Relaxed structures from a DFT study of an ordered monolayer of the carboxylic acid C7HF5O2 (R-COOH → RCOO* + H*, R = pentafluorophenyl, H* on a surface anion) on bare AlN(10-10)

They can include metastable forms, forms that only their symmetry keeps from distorting, and reference structures, such as a clean host or a free molecule. Many lattices were held, and may come from another functional. Learned potentials proposed many of the starting structures, and made any amorphous part.

A slab (24 Al, 14 C, 10 F, 2 H, 24 N and 4 O atoms), relaxed in rev-vdW-DF2 with the first 24 atoms held:
78
Lattice="-7.8182 1.4622 0 -0.3952 -5.8486 0 0 0 36" pbc="T T F"
N -2.651 -4.917 1
N -7.731 -1.993 1
N -4.993 -0.531 1
Al -6.907 -3.536 1.201
Al -4.17 -2.074 1.201
Al -1.432 -0.612 1.201
Al -1.557 -3.671 1.763
N -5.19 -3.458 1.84
N -2.452 -1.996 1.84
Al -6.638 -0.746 1.763
Al -3.9 0.716 1.763
N -7.532 0.928 1.84
N -1.293 -4.165 3.64
N -6.374 -1.241 3.64
N -3.636 0.221 3.64
Al -0.405 -5.829 3.68
Al -5.485 -2.905 3.68
Al -2.747 -1.443 3.68
Al -2.936 -4.384 4.512
N -6.57 -4.168 4.535
Al -0.198 -2.921 4.512
N -3.832 -2.706 4.535
N -1.094 -1.244 4.535
Al -5.279 0.003 4.512
N -2.668 -4.896 6.331
Al -6.848 -3.644 6.342
Al -4.116 -2.182 6.343
N -7.737 -1.964 6.329
Al -1.37 -0.723 6.349
N -5.012 -0.508 6.345
Al -1.57 -3.637 7.213
N -2.482 -1.968 7.233
Al -3.91 0.731 7.243
N -7.532 0.959 7.232
N -5.202 -3.434 7.255
Al -6.659 -0.72 7.252
N -1.28 -4.161 8.994
Al -5.493 -2.904 9.042
Al -0.044 -0.009 9.048
Al -2.692 -1.438 9.063
N -6.383 -1.25 9.096
N -3.639 0.218 9.077
Al -2.885 -4.397 9.891
N -6.566 -4.18 9.894
Al -0.285 -2.841 9.903
N -3.817 -2.743 9.897
N -1.093 -1.228 9.883
Al -5.288 0.011 9.943
H -6.705 -3.953 10.897
H -3.956 -2.429 10.87
O -2.38 -4.536 11.66
O -0.33 -3.554 11.654
O -4.998 -0.479 11.668
C -1.284 -4.186 12.222
O -6.381 -4.636 12.798
C -5.376 0.138 12.772
F -4.159 -2.575 13.01
F -1.92 -0.764 13.345
C -1.149 -4.546 13.654
C -4.494 -1.872 14.113
C -5.023 -0.571 14.051
F -7.785 -1.076 14.16
C -1.319 0.124 14.161
C -0.509 -3.703 14.57
F -3.679 -3.739 15.333
C -4.253 -2.515 15.322
C -5.289 0.029 15.295
F -6.246 -4.594 15.385
C -1.249 -0.187 15.513
C -0.456 -3.99 15.93
F -1.772 -1.34 15.982
C -1.025 -5.166 16.405
C -4.528 -1.886 16.53
C -5.038 -0.593 16.513
F -7.675 -1.685 16.796
F -0.962 -5.473 17.708
F -4.273 -2.513 17.689
F -5.324 0.039 17.668

A slab (24 Al, 14 C, 10 F, 2 H, 24 N and 4 O atoms), relaxed in rev-vdW-DF2 with the first 24 atoms held:
78
Lattice="8.2133 4.3864 0 -2.3426 4.3864 0 0 0 36" pbc="T T F"
N 0.482 2.393 1
N 3.22 3.856 1
N 5.958 5.318 1
Al 1.306 0.851 1.201
Al 4.044 2.313 1.201
Al 6.782 3.775 1.201
Al -1.162 2.178 1.763
Al 1.576 3.64 1.763
N -2.057 3.853 1.84
Al 4.313 5.102 1.763
N 0.681 5.315 1.84
N 3.419 6.777 1.84
N -0.898 1.683 3.64
N 1.839 3.146 3.64
N 4.577 4.608 3.64
Al -0.01 0.019 3.68
Al 2.728 1.481 3.68
Al 5.466 2.944 3.68
Al 0.197 2.927 4.512
Al 2.935 4.389 4.512
N -0.699 4.605 4.535
Al 5.672 5.851 4.512
N 2.039 6.067 4.535
N 4.776 7.529 4.535
Al 1.36 0.742 6.346
Al 4.099 2.206 6.337
N 0.473 2.423 6.349
Al 6.844 3.663 6.346
N 3.195 3.874 6.331
N 5.953 5.345 6.33
N -2.063 3.888 7.238
Al 4.3 5.129 7.213
N 3.392 6.795 7.216
Al 1.566 3.664 7.252
N 0.668 5.342 7.257
Al 7.034 6.591 7.254
Al 2.727 1.486 9.036
Al 5.53 2.96 9.033
N 4.574 4.593 8.994
N -0.893 1.683 9.079
N 1.847 3.155 9.113
Al 8.14 4.36 9.065
Al 2.974 4.42 9.928
N -0.719 4.608 9.88
Al 5.618 5.896 9.884
N 2.059 6.061 9.888
N 4.78 7.492 9.873
Al 0.17 2.941 9.956
H -0.878 4.916 10.851
H 1.885 6.315 10.871
O 3.671 4.078 11.637
O 5.657 5.184 11.633
O 0.222 2.512 11.749
O 1.065 4.56 12.101
C 4.78 4.45 12.171
C 0.538 3.522 12.532
F 4.838 7.475 13.097
C 5.021 3.986 13.572
F -0.069 1.027 13.938
C 0.229 3.402 13.991
C 6.211 3.379 13.983
F 2.914 4.854 14.228
F 0.437 5.78 14.32
C -0.019 2.181 14.633
C 4.047 4.196 14.551
C 0.271 4.537 14.822
C 4.064 7.393 15.309
F 5.217 6.792 15.68
C 4.226 3.839 15.881
C -0.176 2.085 16.013
C 0.138 4.454 16.203
C 5.419 3.233 16.265
F -0.411 0.885 16.593
C -0.091 3.222 16.808
F 3.274 4.119 16.794
F 0.221 5.57 16.96
F 3.285 7.27 17.543
F -0.24 3.134 18.136

A slab (24 Al, 14 C, 10 F, 2 H, 24 N and 4 O atoms), relaxed in rev-vdW-DF2 with the first 24 atoms held:
78
Lattice="-7.8182 1.4622 0 -0.3952 -5.8486 0 0 0 36" pbc="T T F"
N -2.651 -4.917 1
N -7.731 -1.993 1
N -4.993 -0.531 1
Al -6.907 -3.536 1.201
Al -4.17 -2.074 1.201
Al -1.432 -0.612 1.201
Al -1.557 -3.671 1.763
N -5.19 -3.458 1.84
N -2.452 -1.996 1.84
Al -6.638 -0.746 1.763
Al -3.9 0.716 1.763
N -7.532 0.928 1.84
N -1.293 -4.165 3.64
N -6.374 -1.241 3.64
N -3.636 0.221 3.64
Al -0.405 -5.829 3.68
Al -5.485 -2.905 3.68
Al -2.747 -1.443 3.68
Al -2.936 -4.384 4.512
N -6.57 -4.168 4.535
Al -0.198 -2.921 4.512
N -3.832 -2.706 4.535
N -1.094 -1.244 4.535
Al -5.279 0.003 4.512
N -2.657 -4.898 6.33
Al -6.849 -3.636 6.342
Al -4.116 -2.181 6.339
N -7.744 -1.961 6.345
N -5.019 -0.51 6.328
Al -1.368 -0.729 6.352
Al -4.308 -5.116 7.207
Al -1.571 -3.648 7.249
N -2.48 -1.985 7.225
N -7.531 0.973 7.24
N -5.203 -3.43 7.255
Al -6.658 -0.711 7.252
Al -5.488 -2.896 9.045
Al -2.693 -1.457 9.042
N -3.65 0.196 8.99
N -1.294 -4.153 9.079
N -6.372 -1.24 9.091
Al -0.049 0.004 9.06
Al -2.934 -4.462 9.908
N -6.559 -4.183 9.912
N -3.812 -2.763 9.909
N -1.105 -1.21 9.86
Al -5.265 0.023 9.885
Al -0.267 -2.81 9.954
H -6.753 -3.859 10.873
H -3.891 -2.478 10.898
O -7.67 -1.943 11.641
O -3.132 -5.056 11.658
O -4.764 -0.227 11.654
C -3.704 0.211 12.237
O -1.866 -2.821 12.47
C -0.707 -3.213 12.626
F -5.741 -2.601 13.279
F -1.252 -0.3 13.673
C -3.622 0.046 13.707
C -7.982 -2.045 14
F -5.971 0.449 13.967
C -6.654 -2.424 14.262
C -2.4 -0.17 14.362
C -4.765 0.166 14.511
F -2.3 -3.074 15.018
C -0.992 -3.395 15.131
C -6.186 -2.624 15.558
C -2.33 -0.298 15.745
F -4.886 -2.941 15.773
C -4.699 0.082 15.896
F -1.15 -0.576 16.342
C -0.545 -3.612 16.43
C -3.479 -0.169 16.519
F -5.808 0.272 16.645
C -7.035 -2.492 16.651
F -1.399 -3.497 17.467
F -6.571 -2.686 17.894
F -3.415 -0.284 17.852

A slab (32 Al, 14 C, 10 F, 2 H, 32 N and 4 O atoms), relaxed in rev-vdW-DF2 with the first 32 atoms held:
94
Lattice="5.4756 2.9243 0 -4.6853 8.7729 0 0 0 36" pbc="T T F"
N 0.482 2.393 1
N 3.22 3.856 1
N -1.861 6.78 1
N 0.877 8.242 1
Al 1.306 0.851 1.201
Al 4.044 2.313 1.201
Al -1.037 5.237 1.201
Al 1.701 6.699 1.201
Al -1.162 2.178 1.763
Al 1.576 3.64 1.763
N -2.057 3.853 1.84
N 0.681 5.315 1.84
Al -3.505 6.564 1.763
Al -0.767 8.026 1.763
N -4.399 8.239 1.84
N -1.662 9.701 1.84
N -0.898 1.683 3.64
N 1.839 3.146 3.64
N -3.241 6.07 3.64
N -0.503 7.532 3.64
Al -0.01 0.019 3.68
Al 2.728 1.481 3.68
Al -2.352 4.406 3.68
Al 0.386 5.868 3.68
Al 0.197 2.927 4.512
Al 2.935 4.389 4.512
N -0.699 4.605 4.535
N 2.039 6.067 4.535
Al -2.146 7.314 4.512
Al 0.592 8.776 4.512
N -3.042 8.991 4.535
N -0.304 10.453 4.535
Al 1.363 0.745 6.342
N 0.465 2.421 6.332
N 3.215 3.879 6.337
Al 1.758 6.594 6.344
N -1.868 6.802 6.337
N 0.859 8.268 6.332
Al 4.103 2.197 6.351
Al -0.978 5.122 6.351
Al 1.558 3.674 7.216
N 0.67 5.357 7.244
N 3.399 6.788 7.237
N -4.41 8.282 7.244
Al 1.951 9.521 7.217
N -1.682 9.711 7.234
Al -1.168 2.199 7.251
Al -0.775 8.046 7.252
Al 2.775 1.483 9.044
N 1.84 3.135 9.001
Al -2.304 4.407 9.049
N 2.229 8.979 9.004
N -0.88 1.692 9.113
Al 5.43 2.91 9.073
Al 0.349 5.834 9.075
N -0.492 7.536 9.114
Al 0.183 3.049 9.891
Al 2.922 4.353 9.889
N -0.713 4.616 9.912
N 2.059 6.03 9.892
Al -2.168 7.277 9.89
Al 0.57 8.893 9.891
N -3.023 8.958 9.893
N -0.319 10.462 9.899
H 1.878 6.304 10.867
H -3.197 9.238 10.869
O 0.861 2.623 11.623
O 1.217 8.465 11.641
O 2.78 3.841 11.68
O -2.353 6.772 11.671
C 1.96 2.989 12.163
C -3.159 5.917 12.171
F 0.006 11.234 12.996
F 1.375 6.252 13.112
C 2.33 2.334 13.446
C -2.745 5.288 13.455
C 3.672 2.075 13.783
C 2.274 6.94 13.847
F 0.041 2.148 14.137
F -1.339 7.146 14.051
C 1.349 1.883 14.346
C -1.796 5.9 14.295
C -0.678 10.136 14.933
C 2.761 6.299 14.982
F 0.615 9.848 15.198
F 2.34 5.055 15.294
C -1.313 5.279 15.442
C 1.673 1.198 15.512
C -1.766 4.005 15.784
C -1.676 9.697 15.8
F -0.411 5.906 16.224
F 0.705 0.801 16.363
F -1.281 3.387 16.871
F -1.353 9.008 16.906

A slab (32 Al, 14 C, 10 F, 2 H, 32 N and 4 O atoms), relaxed in rev-vdW-DF2 with the first 32 atoms held:
94
Lattice="-10.556 0 0 -0.3952 -5.8486 0 0 0 36" pbc="T T F"
N -2.651 -4.917 1
N -10.469 -3.455 1
N -7.731 -1.993 1
N -4.994 -0.531 1
Al -9.645 -4.998 1.201
Al -6.907 -3.536 1.201
Al -4.17 -2.074 1.201
Al -1.432 -0.612 1.201
Al -4.295 -5.133 1.763
N -7.927 -4.92 1.84
Al -1.557 -3.671 1.763
N -5.19 -3.458 1.84
Al -9.376 -2.209 1.763
N -2.452 -1.996 1.84
Al -6.638 -0.747 1.763
N -10.27 -0.534 1.84
N -4.031 -5.627 3.64
N -1.293 -4.165 3.64
N -9.112 -2.703 3.64
N -6.374 -1.241 3.64
Al -0.405 -5.829 3.68
Al -8.223 -4.367 3.68
Al -5.485 -2.905 3.68
Al -2.747 -1.443 3.68
Al -5.674 -5.846 4.512
N -9.308 -5.63 4.535
Al -2.936 -4.384 4.512
N -6.57 -4.168 4.535
Al -0.198 -2.921 4.512
N -3.832 -2.706 4.535
Al -8.017 -1.459 4.512
N -1.094 -1.244 4.535
N -2.664 -4.889 6.331
Al -6.852 -3.643 6.343
N -10.485 -3.438 6.337
N -7.744 -1.964 6.331
Al -1.377 -0.718 6.343
N -5.009 -0.514 6.337
Al -9.582 -5.112 6.352
Al -4.107 -2.188 6.352
Al -4.313 -5.1 7.215
N -7.925 -4.898 7.236
N -5.22 -3.427 7.243
Al -9.393 -2.176 7.215
N -2.449 -1.974 7.236
N -10.3 -0.502 7.243
Al -1.571 -3.655 7.251
Al -6.652 -0.731 7.25
N -4.018 -5.633 9
Al -8.249 -4.406 9.048
N -9.098 -2.709 9
Al -2.774 -1.481 9.048
Al -10.913 -5.82 9.073
N -1.307 -4.176 9.111
Al -5.437 -2.896 9.073
N -6.387 -1.252 9.111
N -9.308 -5.614 9.903
Al -3.025 -4.304 9.889
N -6.551 -4.206 9.895
Al -10.713 -2.932 9.885
N -3.832 -2.69 9.903
Al -8.106 -1.379 9.889
N -1.075 -1.281 9.895
Al -5.237 -0.008 9.885
H -6.686 -3.906 10.871
H -1.209 -0.982 10.872
O -3.055 -5.064 11.642
O -8.136 -2.139 11.641
O -10.204 -3.08 11.669
O -4.729 -0.155 11.669
C -3.994 -5.73 12.195
C -9.074 -2.806 12.196
F -6.444 -3.302 13.328
F -0.972 -0.378 13.33
C -8.838 -3.311 13.576
C -3.365 -0.387 13.576
C -7.541 -3.503 14.087
F -0.634 -3.462 14.063
C -2.069 -0.579 14.088
F -5.718 -0.534 14.06
C -9.905 -3.628 14.438
C -4.434 -0.702 14.437
C -7.319 -3.962 15.382
C -1.848 -1.038 15.383
C -9.697 -4.075 15.739
C -4.227 -1.149 15.738
F -6.059 -4.15 15.828
F -0.589 -1.228 15.83
C -8.398 -4.249 16.215
C -2.929 -1.324 16.214
F -10.747 -4.316 16.548
F -5.278 -1.389 16.547
F -8.188 -4.694 17.462
F -2.72 -1.768 17.462

A slab (32 Al and 32 N atoms), relaxed in rev-vdW-DF2 with the first 32 atoms held:
64
Lattice="-10.556 0 0 -0.3952 -5.8486 0 0 0 36" pbc="T T F"
N -2.651 -4.917 1
N -10.469 -3.455 1
N -7.731 -1.993 1
N -4.994 -0.531 1
Al -9.645 -4.998 1.201
Al -6.907 -3.536 1.201
Al -4.17 -2.074 1.201
Al -1.432 -0.611 1.201
Al -4.295 -5.133 1.763
N -7.927 -4.92 1.84
Al -1.557 -3.671 1.763
N -5.19 -3.458 1.84
Al -9.376 -2.209 1.763
N -2.452 -1.996 1.84
Al -6.638 -0.746 1.763
N -10.27 -0.534 1.84
N -4.031 -5.627 3.64
N -1.293 -4.165 3.64
N -9.112 -2.703 3.64
N -6.374 -1.241 3.64
Al -0.405 -5.829 3.68
Al -8.223 -4.367 3.68
Al -5.485 -2.905 3.68
Al -2.747 -1.443 3.68
Al -5.674 -5.846 4.512
N -9.308 -5.63 4.535
Al -2.936 -4.384 4.512
N -6.57 -4.168 4.535
Al -0.198 -2.921 4.512
N -3.832 -2.706 4.535
Al -8.017 -1.459 4.512
N -1.094 -1.244 4.535
N -2.662 -4.898 6.333
N -10.48 -3.436 6.333
N -7.742 -1.974 6.333
N -5.004 -0.512 6.333
Al -9.582 -5.117 6.359
Al -6.845 -3.654 6.359
Al -4.107 -2.192 6.359
Al -1.369 -0.73 6.359
Al -4.313 -5.101 7.203
N -7.942 -4.895 7.246
Al -1.575 -3.639 7.203
N -5.204 -3.432 7.246
Al -9.393 -2.176 7.203
N -2.466 -1.971 7.246
Al -6.655 -0.714 7.203
N -10.284 -0.508 7.246
N -4.017 -5.654 9.048
N -1.279 -4.192 9.049
N -9.098 -2.73 9.049
N -6.36 -1.268 9.048
Al -8.203 -4.405 9.131
Al -5.465 -2.943 9.131
Al -2.728 -1.481 9.131
Al -10.546 -0.019 9.132
Al -5.733 -5.735 9.711
Al -2.996 -4.273 9.711
Al -0.258 -2.811 9.711
Al -8.076 -1.349 9.711
N -9.3 -5.646 9.915
N -6.562 -4.183 9.915
N -3.824 -2.722 9.916
N -1.087 -1.259 9.916

A slab (32 Al, 14 C, 10 F, 2 H, 32 N and 4 O atoms), relaxed in rev-vdW-DF2 with the first 32 atoms held:
94
Lattice="-1.9475 10.235 0 -5.4756 -2.9243 0 0 0 36" pbc="T T F"
N -4.994 -0.531 1
N -2.256 0.931 1
N -4.598 5.318 1
N -1.861 6.78 1
Al -4.17 -2.074 1.201
Al -1.432 -0.612 1.201
Al -3.775 3.775 1.201
Al -1.037 5.237 1.201
Al -3.9 0.716 1.763
Al -1.162 2.178 1.763
N -4.794 2.39 1.84
N -2.057 3.853 1.84
Al -6.243 5.102 1.763
Al -3.505 6.564 1.763
N -7.137 6.777 1.84
N -4.399 8.239 1.84
N -3.636 0.221 3.64
N -0.898 1.683 3.64
N -5.979 4.608 3.64
N -3.241 6.07 3.64
Al -2.747 -1.443 3.68
Al -0.01 0.019 3.68
Al -5.09 2.944 3.68
Al -2.352 4.406 3.68
Al -5.279 0.003 4.512
Al -2.541 1.465 4.512
N -6.175 1.68 4.535
N -3.437 3.143 4.535
Al -4.884 5.851 4.512
Al -2.146 7.314 4.512
N -5.78 7.529 4.535
N -3.042 8.991 4.535
Al -1.378 -0.721 6.342
N -4.998 -0.506 6.337
N -2.275 0.955 6.331
Al -0.98 5.129 6.346
N -4.602 5.343 6.334
N -1.881 6.801 6.333
Al -4.107 -2.188 6.35
Al -3.713 3.659 6.351
Al -1.181 2.21 7.213
N -4.813 2.403 7.238
N -2.068 3.893 7.246
Al -6.254 5.127 7.21
N -7.16 6.792 7.224
Al -3.906 0.738 7.252
Al -3.52 6.588 7.254
N -4.406 8.271 7.251
Al -5.436 -2.898 9.035
N -0.897 1.671 8.997
N -5.968 4.597 9
N -3.62 0.219 9.113
Al -5.026 2.951 9.053
Al -2.4 4.364 9.079
N -3.241 6.068 9.115
Al -4.737 8.744 9.08
Al -5.3 -0.023 9.876
Al -2.548 1.566 9.895
N -6.159 1.658 9.888
N -3.436 3.13 9.914
Al -4.96 5.913 9.904
Al -2.113 7.336 9.868
N -5.796 7.519 9.902
N -3.029 8.967 9.89
H -6.326 1.905 10.873
H -3.197 9.249 10.865
O -1.868 1.135 11.638
O -1.563 7.071 11.636
O -5.455 -0.532 11.657
O -5.041 5.234 11.675
C -0.767 1.521 12.158
C -5.919 4.475 12.183
F -1.54 4.877 13.111
F -3.631 9.162 13.106
C -0.332 0.894 13.438
C -5.644 3.89 13.525
C -0.793 -0.375 13.841
C -6.216 2.669 13.929
F -4.356 -0.193 13.997
F -4.237 5.723 14.175
C -4.849 -1.417 14.268
C -4.785 4.521 14.443
C -2.267 9.234 14.991
C -5.947 2.109 15.173
F -2.698 8 15.323
C -4.383 -2.023 15.431
F -1.022 3.85 15.518
C -4.512 3.974 15.693
C -6.8 6.952 15.792
C -5.091 2.759 16.059
F -3.482 -1.392 16.209
F -3.709 4.623 16.558
F -6.34 6.349 16.901
F -4.828 2.22 17.259

A slab (40 Al, 14 C, 10 F, 2 H, 40 N and 4 O atoms), relaxed in rev-vdW-DF2 with the first 40 atoms held:
110
Lattice="-13.2937 -1.4621 0 -0.3952 -5.8486 0 0 0 36" pbc="T T F"
N -5.389 -6.379 1
N -13.207 -4.917 1
N -2.651 -4.917 1
N -10.469 -3.455 1
N -7.731 -1.993 1
Al -12.383 -6.46 1.201
Al -9.645 -4.998 1.201
Al -6.907 -3.536 1.201
Al -4.17 -2.074 1.201
Al -1.432 -0.612 1.201
N -10.665 -6.383 1.84
Al -4.295 -5.133 1.763
N -7.927 -4.92 1.84
Al -12.113 -3.671 1.763
Al -1.557 -3.671 1.763
N -5.19 -3.458 1.84
Al -9.376 -2.209 1.763
N -13.008 -1.996 1.84
N -2.452 -1.996 1.84
Al -6.638 -0.747 1.763
N -4.031 -5.627 3.64
N -11.849 -4.165 3.64
N -1.293 -4.165 3.64
N -9.112 -2.703 3.64
N -6.374 -1.241 3.64
Al -10.961 -5.829 3.68
Al -0.405 -5.829 3.68
Al -8.223 -4.367 3.68
Al -5.485 -2.905 3.68
Al -2.747 -1.443 3.68
N -12.045 -7.092 4.535
Al -5.674 -5.846 4.512
N -9.308 -5.63 4.535
Al -2.936 -4.384 4.512
N -6.57 -4.168 4.535
Al -10.754 -2.921 4.512
Al -0.198 -2.921 4.512
N -3.832 -2.706 4.535
Al -8.017 -1.459 4.512
N -1.094 -1.244 4.535
Al -12.328 -6.567 6.342
N -5.401 -6.349 6.326
N -13.226 -4.894 6.33
N -2.656 -4.895 6.334
N -10.483 -3.447 6.326
Al -4.112 -2.177 6.342
Al -1.373 -0.727 6.349
Al -9.581 -5.123 6.356
Al -6.848 -3.646 6.36
N -7.74 -1.962 6.354
Al -7.034 -6.544 7.239
N -10.687 -6.383 7.237
Al -4.311 -5.095 7.214
Al -12.135 -3.643 7.212
Al -1.567 -3.649 7.247
N -5.196 -3.413 7.242
Al -9.397 -2.209 7.226
N -13.018 -1.958 7.241
N -2.471 -1.984 7.234
N -7.947 -4.884 7.255
Al -10.922 -5.838 9.046
N -4.029 -5.636 8.996
N -11.855 -4.19 8.998
Al -2.7 -1.437 9.045
Al -8.193 -4.403 9.146
N -1.28 -4.159 9.104
Al -5.519 -2.937 9.072
N -9.13 -2.733 9.083
N -6.335 -1.226 9.093
Al -0.051 -0.014 9.067
Al -8.068 -1.361 9.717
N -9.319 -5.657 9.914
Al -5.678 -5.718 9.898
Al -2.952 -4.416 9.882
N -6.562 -4.149 9.92
Al -10.79 -2.967 9.889
Al -0.225 -2.803 9.882
N -3.809 -2.735 9.89
N -11.637 -1.287 9.895
N -1.108 -1.232 9.902
H -12.224 -6.86 10.867
H -3.983 -2.46 10.867
O -5.019 -6.135 11.637
O -12.871 -4.693 11.614
O -3.104 -4.915 11.665
O -10.935 -3.513 11.669
C -3.946 -5.717 12.192
C -11.764 -4.358 12.154
F -12.953 -6.841 13.094
F -4.639 -2.305 13.335
C -11.411 -5.015 13.44
C -3.241 -0.359 13.561
C -12.042 -6.205 13.86
F -2.163 -4.364 14.037
F -9.756 -3.364 14.003
C -3.814 -1.538 14.075
C -10.414 -4.503 14.292
C -2.739 -5.525 14.405
C -11.723 -6.823 15.064
F -11.949 -2.119 15.424
C -3.524 -2 15.355
C -10.082 -5.116 15.498
C -2.437 -5.98 15.685
F -4.095 -3.133 15.814
C -10.739 -6.282 15.887
C -2.629 -1.302 16.163
F -9.137 -4.581 16.294
F -1.595 -5.279 16.47
F -10.42 -6.888 17.04
F -2.34 -1.752 17.392

A slab (40 Al, 14 C, 10 F, 2 H, 40 N and 4 O atoms), relaxed in rev-vdW-DF2 with the first 40 atoms held:
110
Lattice="-1.9475 10.235 0 -7.8182 1.4622 0 0 0 36" pbc="T T F"
N -2.256 0.931 1
N -7.336 3.856 1
N -4.598 5.318 1
N -1.861 6.78 1
N -6.941 9.704 1
Al -6.512 2.313 1.201
Al -3.774 3.775 1.201
Al -1.037 5.237 1.201
Al -6.117 8.161 1.201
Al -3.379 9.623 1.201
Al -1.162 2.178 1.763
N -4.794 2.39 1.84
N -2.057 3.852 1.84
Al -6.243 5.102 1.763
Al -3.505 6.564 1.763
N -7.137 6.777 1.84
N -4.399 8.239 1.84
Al -8.585 9.489 1.763
Al -5.847 10.951 1.763
N -9.48 11.163 1.84
N -0.898 1.683 3.64
N -5.979 4.608 3.64
N -3.241 6.07 3.64
N -8.321 8.994 3.64
N -5.583 10.456 3.64
Al -0.01 0.019 3.68
Al -5.09 2.944 3.68
Al -2.352 4.406 3.68
Al -7.433 7.33 3.68
Al -4.695 8.792 3.68
Al -2.541 1.465 4.512
N -6.175 1.681 4.535
N -3.437 3.143 4.535
Al -7.621 4.389 4.512
Al -4.884 5.851 4.512
N -8.517 6.067 4.535
Al -2.146 7.314 4.512
N -5.78 7.529 4.535
N -3.042 8.991 4.535
Al -7.226 10.238 4.512
N -2.272 0.945 6.324
Al -3.713 3.667 6.342
N -7.344 3.884 6.349
N -4.605 5.342 6.325
N -1.857 6.806 6.338
Al -6.071 8.057 6.343
N -6.972 9.726 6.334
Al -6.454 2.193 6.356
Al -8.79 6.586 6.353
Al -3.314 9.505 6.353
Al -3.927 0.741 7.208
Al -1.183 2.183 7.22
N -4.8 2.429 7.233
N -2.07 3.863 7.239
Al -6.24 5.142 7.221
Al -3.508 6.595 7.21
N -4.428 8.251 7.22
N -9.499 11.196 7.249
N -7.147 6.812 7.265
Al -8.604 9.525 7.276
N -3.212 6.059 9.001
Al -4.652 8.807 9.025
N -5.604 10.443 8.994
N -0.912 1.657 9.064
Al -5.121 2.886 9.057
Al -2.291 4.407 9.056
N -5.93 4.608 9.071
Al -7.479 7.307 9.101
N -8.321 8.996 9.141
Al -9.758 11.669 9.136
Al -7.659 4.465 9.708
Al -2.569 1.421 9.871
N -6.176 1.698 9.918
N -3.415 3.112 9.885
Al -4.832 5.884 9.867
N -8.498 6.021 9.924
Al -2.228 7.403 9.905
N -5.762 7.501 9.889
N -3.078 8.995 9.895
Al -7.252 10.353 9.913
H -3.604 3.348 10.868
H -5.921 7.793 10.862
O -4.28 5.588 11.634
O -6.538 9.892 11.627
O -2.71 0.918 11.652
O -2.297 6.693 11.656
C -5.413 10.234 12.123
C -3.139 5.89 12.156
F -6.488 7.686 13.035
F -4.274 3.371 13.061
C -4.919 9.497 13.317
C -2.772 5.217 13.429
C -5.469 8.258 13.708
F -1.27 0.896 13.802
C -3.334 3.982 13.81
F -9.059 8.421 14.05
C -3.821 9.96 14.071
C -1.781 5.747 14.278
C -4.961 7.528 14.779
C -2.919 3.306 14.952
F -5.488 6.328 15.097
C -3.316 9.248 15.156
F -3.468 2.119 15.277
C -1.36 5.083 15.425
C -3.888 8.029 15.512
C -1.925 3.853 15.76
F -2.277 9.729 15.861
F -8.251 7.099 16.228
F -3.394 7.328 16.546
F -1.524 3.204 16.863

A slab (40 Al, 14 C, 10 F, 2 H, 40 N and 4 O atoms), relaxed in rev-vdW-DF2 with the first 40 atoms held:
110
Lattice="-13.2937 -1.4621 0 -0.3952 -5.8486 0 0 0 36" pbc="T T F"
N -5.389 -6.379 1
N -13.207 -4.917 1
N -2.651 -4.917 1
N -10.469 -3.455 1
N -7.731 -1.993 1
Al -12.383 -6.46 1.201
Al -9.645 -4.998 1.201
Al -6.907 -3.536 1.201
Al -4.17 -2.074 1.201
Al -1.432 -0.612 1.201
N -10.665 -6.383 1.84
Al -4.295 -5.133 1.763
N -7.927 -4.92 1.84
Al -12.113 -3.671 1.763
Al -1.557 -3.671 1.763
N -5.19 -3.458 1.84
Al -9.376 -2.209 1.763
N -13.008 -1.996 1.84
N -2.452 -1.996 1.84
Al -6.638 -0.747 1.763
N -4.031 -5.627 3.64
N -11.849 -4.165 3.64
N -1.293 -4.165 3.64
N -9.112 -2.703 3.64
N -6.374 -1.241 3.64
Al -10.961 -5.829 3.68
Al -0.405 -5.829 3.68
Al -8.223 -4.367 3.68
Al -5.485 -2.905 3.68
Al -2.747 -1.443 3.68
N -12.045 -7.092 4.535
Al -5.674 -5.846 4.512
N -9.308 -5.63 4.535
Al -2.936 -4.384 4.512
N -6.57 -4.168 4.535
Al -10.754 -2.921 4.512
Al -0.198 -2.921 4.512
N -3.832 -2.706 4.535
Al -8.017 -1.459 4.512
N -1.094 -1.244 4.535
Al -12.326 -6.565 6.347
N -5.409 -6.359 6.335
N -13.223 -4.89 6.349
N -2.663 -4.899 6.326
Al -6.85 -3.645 6.343
N -10.474 -3.438 6.329
N -7.741 -1.963 6.332
Al -9.573 -5.118 6.353
Al -4.114 -2.183 6.353
Al -1.371 -0.727 6.351
N -10.691 -6.358 7.243
Al -4.316 -5.102 7.221
N -7.924 -4.898 7.243
Al -12.113 -3.637 7.216
Al -1.597 -3.647 7.223
N -5.223 -3.428 7.239
Al -9.382 -2.179 7.215
N -2.461 -1.972 7.224
N -13.008 -1.964 7.253
Al -6.646 -0.732 7.26
N -4.024 -5.626 8.998
N -9.094 -2.708 9.003
Al -10.897 -5.834 9.07
Al -8.239 -4.41 9.06
N -11.828 -4.176 9.078
N -1.306 -4.194 9.08
Al -5.43 -2.903 9.076
Al -2.747 -1.466 9.079
N -6.384 -1.254 9.121
Al -0.05 -0.016 9.08
Al -0.28 -2.796 9.662
N -12.033 -7.124 9.907
Al -5.617 -5.867 9.915
N -9.306 -5.616 9.911
Al -3.026 -4.304 9.893
N -6.544 -4.216 9.914
Al -10.702 -2.924 9.89
N -3.826 -2.693 9.881
Al -8.096 -1.381 9.899
N -1.098 -1.255 9.902
H -12.165 -6.864 10.897
H -6.676 -3.906 10.888
O -3.025 -5.039 11.618
O -8.143 -2.16 11.634
O -5.014 -6.101 11.663
O -10.23 -3.056 11.678
C -3.79 -5.974 12.03
C -9.083 -2.819 12.194
C -2.816 -1.135 12.945
F -0.639 -0.081 12.967
F -4.851 -2.418 13.089
F -10.358 -5.204 13.239
C -1.453 -1.096 13.317
C -3.554 -2.251 13.39
C -8.817 -3.379 13.542
C -9.458 -4.549 13.995
C -0.868 -2.098 14.085
F -7.28 -1.625 14.092
C -2.979 -3.248 14.173
F -12.856 -3.487 14.42
C -7.875 -2.791 14.405
C -1.635 -3.176 14.523
F -3.722 -4.299 14.587
C -9.156 -5.111 15.232
F -1.08 -4.132 15.286
F -9.773 -6.241 15.635
C -7.56 -3.348 15.64
C -8.198 -4.518 16.052
F -6.666 -2.748 16.449
F -7.897 -5.067 17.238
